Computed values

Within optB88-vdW//rev-vdW-DF2, the reaction Ru(MeCp)2* + O* → Ru(cyclo[C(CH2)CHCHCHCH])(MeCp)* + OH* on Ru(0001) precovered with 7.5 O per nm² (lateral cell area: 1.59 nm²) (remark: the same calculation in rev-vdW-DF2 missed its lab check on clean surfaces' barriers; the clean surface's cell may differ in width) is found to have a ΔE$_a$,app (covered − clean), with gas-phase reference states of 0.52 eV.
Within r²SCAN+rVV10//rev-vdW-DF2, the reaction CH3CH2OH* → CH3CHOH* + H* on Ir(111) precovered with 1.9 hfac per nm² (1.61 nm² cell, hfac: hexafluoroacetylacetonate) (remark: the same calculation in rev-vdW-DF2 missed its lab check on clean surfaces' barriers; the barrier may be too high, as the path starts above the reactants' lowest state; the clean surface's cell may differ in width) is found to have a ΔE$_a$,app (covered − clean), with gas-phase reference states of -0.06 eV.
Within RPBE//rev-vdW-DF2, the reaction Rh(acac)(cod)* → Rh(cod)* + acac* on Rh(111) precovered with 23.5 B per nm² (1.57 nm² cell, acac: acetylacetonate, cod: 1,5-cyclooctadiene) (remark: the layer has a lower arrangement that the search missed; the barrier may be far too high, as the path may not begin at the reactant's lowest pose; the saddle has no imaginary mode on a rigid slab; the surface itself rearranges; the search may have missed a lower arrangement of the layer; DFT didn't follow the whole path; the saddle is mainly another motion than the bond's breaking; it binds differently on the clean surface; the clean surface's value is doubtful) is found to have a ΔE$_a$,app (covered − clean), with gas-phase reference states of -0.39 eV.